Simulation summary

Crystal & Symmetry & Case & Functional & net magnetic moment μ [μ_B/atom] \\
\hline
Fe5Ga & Cmmm & - & MS-PBEl & 2.1 \\
Ni$_{2}$O$_{7}$PbSn$_{2}$ & No. 139 & at the lattice parameters of BaNi$_{2}$Sn$_{2}$O$_{7}$ & PBEsol & 0.3 \\